Within TASK, a C dangling bond (backed by three Si, a C adatom on the hollow site) near the interface of SiO2 on the polar faces of 4H-SiC (model 4) (0.4 Å into the amorphous SiO2 from interface 1, the Si face, (0001), of 4H-SiC against SiO2) (remark: one site in one model; the same calculation in HSE06 missed its lab check) is found to have a trap energy E_T − E_V for the 0/-1 transition, with E_V of 4H-SiC of 1.71 eV.